We ran r2SCAN+SOC on Nb₈AgAu₂₃ [No. 107] and found that its density of states N(E) averaged over approximately EF ± 0.4 eV is 0.530 states/eV per atom.
When TiW6 [R-3m] is calculated with GGA-PBEsol, the density of states N(E) averaged over approximately EF ± 0.4 eV is 0.461 states/eV per atom.
When V₁₆ON [No. 65] is calculated with r2SCAN+D3(BJ), the density of states N(E) averaged over approximately EF ± 0.4 eV is 0.916 states/eV per atom and the V₈O–V₈N mixing energy (P42/mnm endmembers as reference) is 0.043 meV atom⁻¹.
When Ag substituting for Ni in Pd4NiCuSn2 [Pmmm] (1 in 4) is calculated with HSE, the density of states N(E) averaged over approximately EF ± 0.4 eV is 0.332 states/eV per atom.
We ran BEEF-vdW on CdZrBi [No. 129] and found that its density of states N(E) averaged over approximately EF ± 0.4 eV is 0.537 states/eV per atom.
We ran r2SCAN+D3(BJ) on tantalum-site vanadium in ZrTaS₂Te₂ [No. 156] (site fraction 1/4) and found that its density of states N(E) averaged over approximately EF ± 0.4 eV is 0.340 states/eV per atom, its spin polarization near the Fermi level is 11.52 %, its total spin magnetic moment of the cell is 3.053 Bohr magnetons and its maximum site-projected spin moment is 2.205 Bohr magnetons.
We ran HSE on nickel-site iron in NbNi₂Al₅ [No. 12] (site fraction 1/8) and found that its density of states N(E) averaged over approximately EF ± 0.4 eV is 0.200 states/eV per atom.
When a neutral magnesium-on-palladium antisite (next to 2 Mg, 8 Pd and 2 W) in MgWPd₆ [No. 123] (supercell of 32 atoms) is calculated with r²SCAN, the density of states N(E) averaged over approximately EF ± 0.4 eV is 0.525 states/eV per atom.
We ran GGA-PBEsol on W2Mo13 [P-1] and found that its density of states N(E) averaged over approximately EF ± 0.4 eV is 0.619 states/eV per atom, its isotropic shear modulus μ (Hill approximation) is 130.8 GPa, its E_Hill is 340.5 GPa, its polycrystalline Poisson's ratio ν (Hill average) is 0.302, its polycrystalline longitudinal sound velocity is 6.293 km s⁻¹ and its isotropic aggregate VS is 3.353 km s⁻¹.
When a neutral boron interstitial in Pd₇B₃ [No. 186] (supercell of 40 atoms) is calculated with HSE, the density of states N(E) averaged over approximately EF ± 0.4 eV is 0.261 states/eV per atom.
When hafnium-site scandium (16-fold site) in HfCr₃ [No. 12] (site fraction 1/9) is calculated with mBEEF, the density of states N(E) averaged over approximately EF ± 0.4 eV is 0.820 states/eV per atom.
We ran HSE on Y₃Zn₂Ga [No. 12] and found that its density of states N(E) averaged over approximately EF ± 0.4 eV is 0.557 states/eV per atom.
When a neutral palladium vacancy (next to 8 Au and 4 Bi) in Pd₃Au₄Bi [No. 139] (supercell of 32 atoms) is calculated with GGA-PBEsol, the density of states N(E) averaged over approximately EF ± 0.4 eV is 0.486 states/eV per atom.
We ran HISS on a neutral silver vacancy (5-fold site) in Sr₂Ag₃AlSn₄ [No. 115] (supercell of 30 atoms) and found that its density of states N(E) averaged over approximately EF ± 0.4 eV is 0.250 states/eV per atom.
We ran GGA-PBEsol on tin-site platinum in A15 V₃Sn (site fraction 1/8) and found that its density of states N(E) averaged over approximately EF ± 0.4 eV is 1.265 states/eV per atom.
We ran r²SCAN on FeAlGe [P42/mmc] and found that its density of states N(E) averaged over approximately EF ± 0.4 eV is 0.606 states/eV per atom.